Calculated properties

According to r²SCAN0, monoclinic Mg2CuF8 [#12] has a calculated E_gap of 1.79 eV.

According to r²SCAN, a (10-10)-oriented hexagonal Sc3CuZn3Si2 surface [#189] (film 5.5 angstroms in thickness) has a γ_surf of 1.75 J/m².

At the PBEsol level, a Cl substitutional on O (Cl_O) (4-fold site) in T′-lanthanum copper oxide (on 1 of 20 sublattice sites) shows a substitutional energy of 1.54 eV.

At the PET-OMat-S (machine-learned potential) level, a (100)-oriented tetragonal CsAuBr3 perovskite surface (film 3.8 angstroms in thickness) shows a γ_surf of 0.08 J/m².

At the PBEsol level, a Sc substitutional on Ti (Sc_Ti) in NiAs-type titanium(II) selenide (on 1 of 18 sublattice sites) shows a DOS near EF (about ±0.4 eV) of 0.620 states/eV per atom.

According to PBEsol, tetragonal TiAgAuGa [#129] has a V/N of 16.4 Å³/atom.

At the PBEsol level, a neutral Ce vacancy (18-fold site) in CePt4B [P6/mmm] (36-atom cell, from the pure elements) shows a formation energy E_f of 3.84 eV.

According to PET-OMat-S (machine-learned potential), CaRuIrSi2 [I-4m2] has a V/N of 17.0 Å³/atom.